Computed values

Calculations on SrGd2B2N4 (Immm) with r2SCAN yield a maximum local magnetic moment of 6.89 Bohr magnetons, a net magnetization of 0.00 T, an absolute DOS spin polarization at EF of 0.0 % and a FM stabilisation energy against the most favourable competing order of -5 meV per magnetic atom.
With PBEsol, we obtain for SrPt3P (P4mm) an ω_log of 10.8 meV, an intrinsic London penetration depth of 57 nm, a ξ0 (clean limit) of 60 nm, a Fermi-surface variation of the superconducting energy gap Δ of 91 % and a λ⟨ω²⟩ of 240 meV².
Calculations on NbSiAs (P4/nmm) with PBEsol yield a ΔHf of -0.68 eV/atom.
With r2SCAN, we obtain for Rh2CdTe (Fm-3m) a magnetic moment of 0.00 μB per atom.
Calculations on SrNiPt2Al2 (Cmmm) with r2SCAN yield a ρ_calc of 9.45 g/cc, an E_compound − E_competing phases of 28 meV atom⁻¹, a cohesive energy of 5.07 eV/atom and a density of states at the Fermi level of 0.28 per eV per atom.
Calculations on antifluorite beryllium carbide with LDA yield a ΔHf of -0.30 eV/atom. When Be2C (Fm-3m) is measured, the formation enthalpy is -117.2 kJ/mol (298 K).
With r2SCAN+rVV10, we obtain for Bi2InSe4I (P3m1) a computed Eg^dir of 0.98 eV.
With r2SCAN, we obtain for UHfZr2N4 (R3m) a ΔHf of -1.86 eV/atom.